DFT-r2SCAN predicts that the LaCuIn(10-10) surface (No. 189) (d_slab = 6.4 Å) has an electronic DOS in a window of about ±0.2 eV centered on the Fermi energy of 0.932 states/eV per atom.

PBEsol+SOC predicts that the PuSb(001) surface (No. 225) (d_slab = 9.2 Å) has an electronic DOS in a window of about ±0.2 eV centered on the Fermi energy of 3.697 states/eV per atom, a highest spin magnetic moment among all atomic sites of 4.704 μ_B and a largest single-atom μ_orb (magnitude) of 3.034 μ_B.

BEEF-vdW gives the FePtPdNi(100) surface (No. 119) (d_slab = 5.7 Å) an electronic DOS in a window of about ±0.2 eV centered on the Fermi energy of 1.077 states/eV per atom and a highest spin magnetic moment among all atomic sites of 3.219 μ_B.

r2SCAN+D3(BJ)-ATM gives the Ti₆C₂O(001) surface (No. 136) (d_slab = 13.7 Å) an electronic DOS in a window of about ±0.2 eV centered on the Fermi energy of 0.691 states/eV per atom.